r2SCAN, quasi-harmonic to first order run on ZrMoN in P4/nmm finished: mean linear thermal expansion at 300 K by r2SCAN = 5.9 10⁻⁶/K, mean linear thermal expansion from 300 to 1000 K by r2SCAN = 6.7 10⁻⁶/K, mean Grüneisen parameter at 300 K by r2SCAN = 1.73, thermal pressure coefficient at 300 K by r2SCAN = 4.44 MPa/K, thermal expansion along a at 300 K by r2SCAN = 6.7 10⁻⁶/K, thermal expansion along b at 300 K by r2SCAN = 6.7 10⁻⁶/K
r2SCAN+rVV10, quasi-harmonic to first order run on PrGeBi in Cmcm finished: mean linear thermal expansion at 300 K by r2SCAN = 12.1 10⁻⁶/K, mean linear thermal expansion from 300 to 1000 K by r2SCAN = 12.4 10⁻⁶/K, mean Grüneisen parameter at 300 K by r2SCAN = 1.59, thermal pressure coefficient at 300 K by r2SCAN = 2.35 MPa/K